Calculated properties

At the PBEsol level, monoclinic Zn$_{3}$HfSe$_{2}$Br$_{6}$ (P2$_{1}$/c) (remark: doubtful) shows a hole eff. mass (directional harmonic avg.) of 1.484 m0.
At the HSE06 level, Na4ZnBi2 (R-3m) shows a theoretical band gap of 0.59 eV.
At the PBEsol level, monoclinic AgCu$_{2}$In$_{5}$ (Cm) (ε$_{biax}$ = -2.4% in the (001) plane) shows a mean biaxial stress (tension positive) of -1.756 GPa.
At the r2SCAN level, monoclinic Lu$_{6}$O$_{3}$N$_{2}$ (C2/m) (ε$_{biax}$ = +1.5% in the (100) plane) shows a first-shell Lu bond distance (max.) of 2.407 angstrom and a strain perpendicular to the (100) plane of -0.916 %.
According to HSE06, tetragonal TiMnPd$_{6}$ (P4/mmm) (P = 10 GPa) has a net magnetization of 0.57 Bohr magnetons per atom.
According to PBEsol, LaYAl2O6 (Imm2) has a one-third of the trace of the high-frequency dielectric tensor of 4.493 and a directionally averaged long-wavelength refractive index of 2.120.
According to GW (G0W0@r2SCAN), tetragonal NaInSnTe$_{4}$ (I-4) has a theoretical E$_{g}$ (direct) of 2.530 eV.
At the HSE06 level, monoclinic V$_{2}$Bi$_{5}$O$_{12}$ (C2/m) ((110)-layered antiferromagnetic order) shows a net magnetization of 0.05 Bohr magnetons per atom.